Computed values

Q: What does r2SCAN give for EuAl2Si2O8 in P-3, trigonal?
A: The magnetisation is 0.46 T.

Q: What does r2SCAN+U give for NiTi4(PO4)6 in R-3, rhombohedral?
A: The magnetisation is 0.054 T.

Q: What does r2SCAN give for Li3ScU2S6 in C2/m, monoclinic?
A: The magnetisation is 0.29 T and the spin polarisation at Fermi level is 100 %.

Q: What does r2SCAN+U give for La2MnGaO6 in P2_1/c, monoclinic?
A: The magnetisation is 0.39 T.

Q: What does r2SCAN+rVV10 give for La6CN2 in C2/m?
A: The magnetisation is 0.046 T and the spin polarisation at Fermi level is -26 %.

Q: What does r2SCAN+rVV10 give for Li3CePa2Te6 in C2/m, monoclinic?
A: The magnetisation is 0.16 T and the spin polarisation at Fermi level is 87 %.

Task: estimate the r2SCAN result for V3Mn2Ru in P4/mmm, tetragonal.
Answer: magnetisation 0.007 T and spin polarisation at Fermi level -5 %

Task: estimate the r2SCAN+rVV10 result for Sr6PdBi2 in P-62m.
Answer: magnetisation 0.023 T and spin polarisation at Fermi level -61 %

Task: estimate the r2SCAN result for Ni3CrS4 in P-43m, cubic.
Answer: magnetisation 0.15 T and spin polarisation at Fermi level -73 %

Task: estimate the r2SCAN+U result for BiMg30FeO32 in P4/mmm.
Answer: magnetisation 0.057 T

Q: What does r2SCAN+U give for RbPu(AsO4)2 in C2/m, monoclinic?
A: The magnetisation is 0.16 T.

Task: estimate the r2SCAN result for L10-ordered FeAu.
Answer: magnetisation 1.21 T and spin polarisation at Fermi level -51 %